Computed values

Crystal, System, Theory, Remark, Result
sapphire (alumina), "Zr–C complex (Zr_Al–C_O), in its lowest form at each charge", r2SCAN, the supercell may bias an open shell's anisotropy; not checked against measurements, "slope of the defect formation energy versus biaxial strain in the (001) plane (tensile positive) for charge state 0 -431 meV/%; lowest slope of formation energy vs. tensile strain among defect orientations, uniaxial stress along [100], charge 0 -163 meV/%; strain derivative of the defect formation energy for uniaxial stress along [100] (tensile strain positive), charge state 0, maximum over defect orientations -141 meV/%"
clean Ir(111) surface, "band of the antisymmetric deformation of CH3 bonded to Si (6 modes per cell) at the reacting site after the step SiHMe3 → SiMe3* + H*, 1.0 nm² cell", r²SCAN+rVV10, such values missed their lab check in r2SCAN+rVV10; the product may have lower forms, harmonic wavenumber of the lowest mode in the band 1409 cm^-1; position of the band's highest-lying mode in the harmonic approximation 1431 cm^-1
Mo(PhEt)2 adsorbed on Mo(110) precovered with 9.1 CO per nm², "1.75 nm² cell, PhEt: ethylbenzene", RPBE//rev-vdW-DF2, "the same calculation in rev-vdW-DF2 missed its lab check on clean surfaces; includes a transfer of charge that depends on the cell, and is probably overstated", adsorption energy ΔE_ads (exothermic negative) -0.91 eV
reaction Ru(dmpd)2* → Ru(dmpd)* + dmpd* on Ru(0001) precovered with 5.0 O per nm², "1.59 nm² cell, dmpd: 2,4-dimethylpentadienyl", optB88-vdW//rev-vdW-DF2, the same calculation in rev-vdW-DF2 missed its lab check on clean surfaces' barriers; DFT didn't follow the whole path, activation energy (E_a) relative to the adsorbed reactant state 0.63 eV